Hf2CN (#166); HSE06; cell volume per atom: 12.0 Å³/atom
Ir4GaB3 (#47); r²SCAN; cell volume per atom: 12.0 Å³/atom
CaCdSe2 (#141); r2SCAN+rVV10; cell volume per atom: 24.3 Å³/atom
dibarium ferrite (#194); r2SCAN+U; cell volume per atom: 15.8 Å³/atom